Calculated properties

| compound | space group | method | result |
|---|---|---|---|
| Cr2TiSe6 | C2/m | r²SCAN+rVV10 | shortest Cr–Se bond length 2.48 Å; shortest Ti–Se bond length 2.54 Å |
| monoclinic HfTiI6 | C2/m | r²SCAN+U+rVV10 | elastic shear modulus 8.1 GPa; tensile modulus 20.0 GPa; lateral contraction ratio ν 0.23; mass density 5.38 g cm⁻³; bulk modulus (K) 12.0 GPa; universal anisotropy index A^U 1.3 |